Calculations on the initial uptake of bis(ethylcyclopentadienyl)ruthenium with no inhibitor on bare Ta(110) versus methylated amorphous SiO<sub>2</sub> (a model of SiOCH), with 2.8 Si-CH<sub>3</sub> and 1.4 OH per nm² (at 10 Pa precursor) with transition-state theory on optB88-vdW//r2SCAN+rVV10 (no better than guessing on published processes) (remark: r2SCAN+rVV10 missed its lab check on sticking probabilities; first steps on ideal surfaces, not a film's selectivity; one patch of a glass that a learned potential made; the slab may have a lower form; this approach missed its lab check on selectivity; uptake on SiOCH may be too high; uptake on Ta(110) may be too high) yield a log10 of the relative uptake rate on Ta(110) versus SiOCH at 250 °C of 14.7 and a log10 of the relative uptake rate on Ta(110) versus SiOCH at 350 °C of 12.4.